{"compound": "2H-aluminum nitride", "system": "Zn at the Al position, charge 0, spin 1/2, about C3v symmetry, nucleus: N with 4 Al at 1.89 to 1.90 Å, 2.92 Å from the atom with the most spin, mean of 3 alike", "method": "r²SCAN on HSE06 geometries", "remark": "in a test radical the isotropic part was over 25% off the all-electron value", "isotropic hyperfine parameter A_iso of ¹⁴N [MHz]": 3.44, "nitrogen-14 anisotropic hyperfine parameter (A∥ − a)/2 [MHz]": 2.57}
{"compound": "GaSb", "space_group": "F-43m", "system": "Zn on Ga's site at the Sb core of the 90° Shockley partial, Burgers vector 1/6⟨112⟩, line along ⟨110⟩, glide plane (111), core structure: glide set, with the double-period reconstruction, one defect per 17.3 Å of line", "method": "dielectric-dependent r²SCAN hybrid on r²SCAN geometries", "remark": "the same calculation in r2SCAN missed its lab check in Si; includes the potential of a charged line, which depends on the cell; an electronic state is unsure", "dislocation binding energy of the defect with charge -1, positive if attractive [eV]": 0.43}
{"compound": "wurtzite Al0.67Sc0.33N(0001) capacitor with short-circuited Mo(110) electrodes", "system": "8 cation planes thick, ordered alloy with zigzag chains of the rarer cation, bcc Mo strained to fit the film, single domain, with 1/3 O added for each outermost cation at its top interface, polarized away from the top interface", "method": "RPBE on r²SCAN+rVV10 geometries", "remark": "not checked against measurements; an interface reacted", "out-of-plane internal field E_int in the film (positive if parallel to the polarization) [MV/cm]": 0.0}
{"compound": "protonolysis reaction Ti(NH2)2F2(g) + NH3(g) → Ti(NH2)3F(g) + HF(g)", "method": "collision-limit rate theory on ωB97M-V//ωB97X-D3(BJ)", "remark": "this method missed its lab check on rates; no saddle was found, and the real rate may be far lower", "log10 of an upper bound on the high-pressure-limit rate coefficient in cm³ molecule⁻¹ s⁻¹ at 100 °C": -24.4, "log10 of an upper bound on the high-pressure-limit rate coefficient in cm³ molecule⁻¹ s⁻¹ at 200 °C": -21.2, "log10 of an upper bound on the high-pressure-limit rate coefficient in cm³ molecule⁻¹ s⁻¹ at 300 °C": -19.1, "log10 of an upper bound on the high-pressure-limit rate coefficient in cm³ molecule⁻¹ s⁻¹ at 400 °C": -17.6}
{"compound": "reaction Al(MeCp)(CH3)2* → Al(CH3)2* + (MeCp)* on Al-terminated D023-ZrAl3(110)", "method": "harmonic transition-state theory on r²SCAN+rVV10//rev-vdW-DF2", "remark": "the same calculation in rev-vdW-DF2 missed its lab check on barriers; no saddle, as the path falls straight to the products", "log10(k_f/s⁻¹) at 200 °C": 11.1, "log10(k_f/s⁻¹) at 300 °C": 11.3, "log10(k_f/s⁻¹) at 400 °C": 11.5, "log10 of the site-normalized backward rate constant in s⁻¹ at unit coverages, 300 °C": 8.1, "log₁₀ of the surface reaction probability per collision from the gas phase at 300 °C": 0.0}
{"compound": "elementary step *HCl → *Cl + *H on Rh(100)", "method": "harmonic transition-state theory on rev-vdW-DF2", "remark": "this method missed its lab check on barriers; no saddle, as the path falls straight to the products; a reactant or product has no intact minimum", "log10 of the site-normalized backward rate constant in s⁻¹ at unit coverages, 300 °C": -1.2}
{"compound": "protonolysis reaction Ga(C2H5)2F(g) + HF(g) → Ga(C2H5)F2(g) + C2H6(g)", "method": "PW6B95-D3(BJ)//ωB97X-D3(BJ)", "enthalpy of reaction at 298 K [kJ mol⁻¹]": -110.4}
{"compound": "RuSi (ruthenium monosilicide)", "space_group": "#221", "system": "Fe in an interstitial position", "method": "optB86b-vdW on r²SCAN geometries", "remark": "not checked against measurements", "dissolution energy of Fe, referenced to bulk Fe [eV]": 5.39}
{"compound": "beta-ZrF4 (100)", "system": "ligand transfer F* + AlCl(CH3)2 → CH3* + AlFCl(CH3), which hands CH3 to a top Zr atom (originally bonded to 6 F; already with 1 CH3 in place of as many F), 1.54 nm² surface cell", "method": "RPBE//r²SCAN+rVV10", "remark": "r2SCAN+rVV10 missed its lab check on barriers; a barrierless path may exist; a higher saddle may lie on the way; a lower path may exist; the barrier may be largely the molecule's release from another site", "forward activation barrier starting from the adsorbed reactant [eV]": 1.53, "saddle-point energy relative to the separated reactants [eV]": 1.31, "reverse activation barrier relative to the adsorbed products [eV]": 0.29}
{"compound": "MgZnO2", "space_group": "#26", "system": "Si at the O position, ordered alloy, 2a site coordinated by 2 Mg and 2 Zn at an average distance of 1.98 Å, under the growth conditions most favorable for this defect, Δμ_Si = -3.1 eV and Δμ_O = -3.28 eV relative to the elemental phases", "method": "r²SCAN with HSE06 band edges", "remark": "the host itself is unstable; the chemical potentials are unsure; not checked against measurements", "energy of formation for net charge +2 with the electron chemical potential at the VBM [eV]": 0.53}
{"compound": "Ge(110):H with one H per top Ge", "system": "etch step Cl2(g) → Cl (on a further Ge) + Cl (on the site's own Ge and its neighbour Ge), with the surface's Ge-Ge and Ge-Ge parted (the first reaction of Cl2 near the Ge-Ge back bond of (*Ge)(*GeH)2GeCl), 1.36 nm² surface cell", "method": "r²SCAN+rVV10", "ZPE correction to the activation energy from the adsorbed state [eV]": -0.01, "difference in zero-point vibrational energy between the transition state and the separated reactants [eV]": 0.01, "ΔZPE of adsorption before reaction [eV]": 0.02, "ZPE correction to the reaction energy (separated reactants → product) [eV]": 0.04}
{"compound": "non-crystalline Ga-Zn oxide of metal composition Ga:Zn = 1:5", "system": "Zn atom (bonded to 3 O and 1 H; to 4 O without the defect; 1.90 Å from the defect) at an O vacancy holding one H (charge +1; as H on metal; the missing O was bonded to 1 Ga and 3 Zn; nearest metals Zn at 1.7 Å, Zn at 2.1 Å, Zn at 2.2 Å, Ga at 3.0 Å and Zn at 3.4 Å)", "method": "HSE06 on r²SCAN geometries", "remark": "such values missed their lab check; a learned potential made the glass", "nuclear quadrupole coupling constant C_Q of ⁶⁷Zn [MHz]": 33.8}
{"compound": "an O vacancy with added H near the interface of amorphous Al2O3 on amorphous SiO2", "system": "1.7 Å into the amorphous SiO2 from interface 1", "method": "DFT (r2SCAN)", "remark": "one site in one model; a metastable level in HSE06; the same calculation in HSE06 missed its lab check", "E(0/-1) − E_V, with E_V of amorphous Al2O3 [eV]": 3.07}
{"compound": "aqueous reaction with reactants H3PO4 and SiH2(OH)(GeH3) and products H2O and P(O)(OH)2(OSiH2GeH3)", "system": "1 molar in pure water, molecules treated as undissociated, explicit solvent omitted", "method": "PBE0-D3(BJ)/SMD//B3LYP-D4", "remark": "checked against only a few measurements", "ΔG_rxn at 25 °C [kJ mol⁻¹]": 4.0}
{"compound": "HfI4 + SiF2 → Hf(SiF2I)I3 (insertion, gas phase)", "method": "CCSD(T)//ωB97X-D3(BJ)", "remark": "the same calculation in ωB97M-V missed its lab check on transition metals' reaction enthalpies; the bond is only partly broken in the product", "enthalpy of reaction at 298 K [kJ mol⁻¹]": -38.1}
{"compound": "m-HfO2(001) on a-SiO2", "system": "O atom (bonded to 1 Si at 1.60 Å and 2 Hf at 2.24 to 2.27 Å; 3.6 Å from the defect's centre; at the interface) at interstitial H (charge +1; 3.3 Å into the amorphous SiO2 from the interface) in a stack", "method": "HSE06 ΔSCF", "remark": "atoms' shifts narrowly missed their lab check; one small model of the interface", "change in the same atom's O 1s binding energy on introducing the defect [eV]": 0.84}